Formula	Symmetry	System	Functional	Result	experiment
AlPtBa2	R3m	-	r2SCAN	formation energy from the elements -0.66 eV per atom	-
Ga4MnZnS8	P-4	-	r2SCAN+rVV10	formation energy from the elements -0.90 eV per atom	-
LiBa2AlSi2	Ibam	-	r2SCAN+rVV10	bulk modulus 36 GPa	-
SbSiTe3	R-3	-	r2SCAN	G-modulus 10 GPa; Young's modulus 25 GPa	-
P2S3	Pnma	(101) face	r2SCAN+rVV10	specific surface energy 0.20 J m⁻²	-
Zr4LaSe8	R-3m	-	r2SCAN	formation energy from the elements -1.73 eV per atom	-
Li2KAs	Pmmn	-	r2SCAN	high-frequency dielectric constant ε∞ (r2SCAN) 5.41	-
zinc-blende GaN	-	wavelength: 193	HSE06 with independent particles, at long wavelengths	HSE06 independent-particle refractive index in the long-wavelength limit 2.18; long-wavelength birefringence in the independent-particle approximation with HSE06 bands 0.000	refractive index = 2.3 (zinc blende, infrared)